DFT results

Compound, Symmetry, Theory, Remark, Enthalpy of formation [eV/atom]
MnPtCuNi₅, "Pmmm, #47", LDA, doubtful: it includes the strain energy of another functional's geometry, 0.0
KLiTa₂O₆, "R32, #155", TPSS, doubtful: it includes the strain energy of another functional's geometry, -2.6